DFT results

chalcopyrite copper gallium diselenide in I-42d, no. 122, temperature: 300, doping: 20
functional: r2SCAN
ratio of the best axis's peak power factor with electrons at 300 K to the worst axis's at that doping: 1.1
complexity factor with 10²⁰ holes per cm³ at 300 K: 2.1
ratio of the best axis's peak power factor with holes at 300 K to the worst axis's at that doping: 1.1